1. Ta2VS2Se4 (P3m1): r2SCAN+rVV10 maximum local spin moment 1.202 μB
2. V6C3B (R3), constrained to the V6C3N lattice: MS0 average DOS within approximately ±0.2 eV of the Fermi level 0.488 states/eV per atom
3. Sr4InSi3 (Pmm2): N12 average DOS within approximately ±0.2 eV of the Fermi level 0.378 states/eV per atom
4. BaRuN3 (C2/m): HSE06 computed Eg^dir 0.709 eV
5. CoNiSi2 (Pmn2_1), shear strain of +1.8% between the [010] and [001] directions: PET-OMAD-S (machine-learned potential) E_strain 1.680 meV per atom, shearing stress (τ) 2.574 GPa
6. MnP-type molybdenum monoarsenide, +1.5% uniaxial strain parallel to [010]: HSEsol computed band gap 0.0 eV
7. Ir2AuCu21 (P2/m): PBEsol ΔEf 0.1 eV atom⁻¹
8. TiNbZn4 (F-43m), ε_biax = -3% in the (001) plane: r2SCAN crystallographic density Dx 7.861 g/cm³, average nearest-neighbor distance ⟨dNN⟩ 2.562 angstrom, minimum first-shell distance around Nb 2.861 angstrom, longest Nb–neighbour distance in the first coordination sphere 3.024 angstrom, out-of-plane strain normal to (001) 2.283 %